First-principles data

Q: What does LAK give for SnGe2SiO8 [C2, no. 5]?
A: The effective mass of electrons is 0.51 m0.

Task: estimate the PBE result for hafnium monosilicide [C2/c, no. 15].
Answer: crystal density 10.04 g cm⁻³, ⟨dNN⟩ 2.569 angstrom and average distance between Hf and its 7 nearest neighbours 2.765 angstrom
In the lab, HfSi (FeB type, Pnma) shows a density of 10.27 g/cm³.

Task: estimate the PET-OMat-S (machine-learned potential) result for the (110) surface of HfTiSi4 [F222] (8.5 Å film).
Answer: specific surface energy 1.94 J m-2

Task: estimate the LDA result for Ga3PAsSb [Imm2, no. 44].
Answer: B0 71 GPa

Task: estimate the PBE result for a two-dimensional structure of BiSbTe2Se (remark: doubtful).
Answer: VBM depth below vacuum 5.20 eV

Q: What does rVV10 give for a two-dimensional structure of TiSn2S4Se2 [Cm, no. 8] (2 layers) (remark: doubtful)?
A: The VBM depth below vacuum is 6.10 eV.

Task: estimate the PBE result for the point defect Si_Bi in Ba2BiTaO6 [R-3, no. 148] (1 in 4) (remark: doubtful).
Answer: total spin magnetic moment of the cell 1 μB and largest local spin magnetic moment μ_spin 0.267 μB

Task: estimate the r2SCAN result for the point defect Ag_Pt in FePtNi6 [P4/mmm, no. 123] (1 in 4).
Answer: DOS within ~0.4 eV of EF 0.880 states/eV per atom, spin polarization near EF -64.73 %, total spin magnetic moment of the cell 31.01 μB and largest local spin magnetic moment μ_spin 3.178 μB

Q: What does LDA give for a neutral Mo-on-Se antisite in WMoSeTe3 [P3m1] (24-atom cell)?
A: The total spin magnetic moment of the cell is 0.018 μB and the largest local spin magnetic moment μ_spin is 0.008 μB.

Q: What does MACE-MPA-0 (machine-learned potential) give for the point defect V_Mg⁰ in magnesium metasilicate [R32, no. 155] (40-atom cell, from the pure elements)?
A: The ΔEf is 6.81 eV.

Q: What does PBE+D3 give for Mg2CdHgI8 [Pm, no. 6] (remark: doubtful: it includes the strain energy of another functional's geometry)?
A: The ΔEf is -0.96 eV per atom.

Q: What does PBE give for Rb2CdI4 [I4/mmm, no. 139]?
A: The atomic volume is 49.0 Å³/atom.

Q: What does PBEsol give for a two-dimensional structure of Ta2MoWS8?
A: The DOS within ~0.4 eV of EF is 0.422 states/eV per atom and the alloy formation energy referenced to the corresponding TaWS4 and TaMoS4 sheets is -0.716 meV per atom.

Q: What does PBE+D3 give for LiBi7SbInTe14 [Pm, no. 6] (remark: doubtful: it includes the strain energy of another functional's geometry)?
A: The ΔEf is -0.28 eV per atom.

Q: What does MACE-MPA-0 (machine-learned potential) give for WMoSi4 [Cmmm, no. 65]?
A: The atomic volume is 13.5 Å³/atom.

Task: estimate the PBEsol result for the point defect C_i⁰ in TaNbN [P3m1, no. 156] (27-atom cell).
Answer: greatest distance moved by any host atom 0.177 angstrom